Computed values

crystal, case, method, remark, segregation energy from a substitutional site in bulk RuAl (negative if bound) (most stable site) [eV]
Cu-for-Al substitution at the Σ7 (321)[-111] STGB of CsCl-type RuAl, 1.00 nm² per solute atom, RPBE, not checked against measurements, -0.41
Si substituting for Ru at the coincidence interface of RuAl(110) with Ti-terminated TiN(111), "one impurity atom per 1.64 nm², near-coincidence match of 13:21 surface cells, in-plane rotation 11.3°, misfit accommodated by straining TiN 1.7% and -1.2%", r2SCAN, "not checked against measurements; an idealized interface, with no sites tried inside the TiN", -0.32